| compound | case | theory | remark | common logarithm of the reaction probability per surface collision from the gas phase at 300 °C, layer blocking not included |
|---|---|---|---|---|
| the reaction MoOCl4* → MoOCl3* + Cl* on Mo(110) precovered with 8.0 Cl per nm² | 1.12 nm² cell | harmonic transition-state theory on RPBE//rev-vdW-DF2 | the layer rearranges into a higher form than its reference, and a lower one may exist; any barrier to entering the layer is left out; only an estimate, as no saddle converged; may be too fast, as any rise to the separated fragments isn't counted | -12.3 |